Calculated properties

With PBE, we obtain for Si-site Ga (site 1 of 5) in SnSi₅C₆ (No. 156) (1-in-15 replacement) (remark: doubtful) a net spin magnetisation per cell of 0.247 Bohr magnetons and a largest local magnetic moment (spin contribution) of 0.033 Bohr magnetons.

Calculations on a neutral vacant W site in a sheet of WTe₂ (supercell size: 36 atoms) with PBE yield a net spin magnetisation per cell of 2 Bohr magnetons and a largest local magnetic moment (spin contribution) of 0.108 Bohr magnetons.

With PBE+D3(BJ), we obtain for Mg-site Ag in ringwoodite (Mg₂SiO₄) (1-in-16 replacement) a net spin magnetisation per cell of 1 Bohr magnetons and a largest local magnetic moment (spin contribution) of 0.380 Bohr magnetons.

With PBEsol, we obtain for Fe substituting for Ga (next to 2 As and 2 P) in Ga2Al2As3P (Pm) (1 in 8) (remark: doubtful: the moment doesn't fit the electron count, so bands are partly filled on this k-mesh) a net spin magnetisation per cell of 4.787 Bohr magnetons and a largest local magnetic moment (spin contribution) of 3.261 Bohr magnetons.